Computed values

[r²SCAN] ordered PbGe2.5Si2.5 (P3m1), +1.6% biaxial strain in the (0001) plane: average DOS within approximately ±0.4 eV of the Fermi level = 0.072 states/eV per atom, E_strained − E_unstrained = 5.540 meV atom⁻¹, mean biaxial stress (tension positive) = 2.298 GPa
[GGA-PBEsol] TiHf2N3 (C2/m): average DOS within approximately ±0.4 eV of the Fermi level = 0.342 states/eV per atom
[rev-vdW-DF2] ReW2NbS8 (Pmm2), -2.4% biaxial strain in the (010) plane: average DOS within approximately ±0.4 eV of the Fermi level = 0.394 states/eV per atom, mean biaxial stress (tension positive) = -5.416 GPa
[r²SCAN] Zr7NiSi8 (Pm), on the lattice of Ti7NiSi8: average DOS within approximately ±0.4 eV of the Fermi level = 0.418 states/eV per atom
[r²SCAN] OsSe2 (Pa-3), -2.4% biaxial strain in the (001) plane: average DOS within approximately ±0.4 eV of the Fermi level = 0.060 states/eV per atom
[GGA-PBEsol] W3Zr4N7 (C2/m): average DOS within approximately ±0.4 eV of the Fermi level = 0.267 states/eV per atom
[r²SCAN] ScBN2 (Cm): average DOS within approximately ±0.4 eV of the Fermi level = 0.093 states/eV per atom
[vdW-DF-C09] Mo3TaS8 (Imm2), +1% uniaxial strain along [010]: average DOS within approximately ±0.4 eV of the Fermi level = 0.231 states/eV per atom
[GGA-PBE] cubic perovskite FeSrO3, spins alternating (001) planes: average DOS within approximately ±0.4 eV of the Fermi level = 0.281 states/eV per atom, largest on-site spin moment = 2.881 Bohr magnetons, E − E_FM (reference started ferromagnetic) = 70.45 meV per Fe atom; vs measured: FeSrO3 (cubic perovskite, Pm-3m): ordered moment = 2.7 μB (for Fe, spiral order, near-stoichiometric oxygen)
[GGA-PBE] Al4VNbSc2Sb4 (C222), -0.8% biaxial strain in the (010) plane: average DOS within approximately ±0.4 eV of the Fermi level = 0.538 states/eV per atom
[GGA-PBEsol] ZrTiV2Co4Si4 (Pm), +2% biaxial strain in the (001) plane: average DOS within approximately ±0.4 eV of the Fermi level = 0.843 states/eV per atom
[rev-vdW-DF2] Re2Mo2SSe7 (P3m1), at 6 GPa: average DOS within approximately ±0.4 eV of the Fermi level = 0.492 states/eV per atom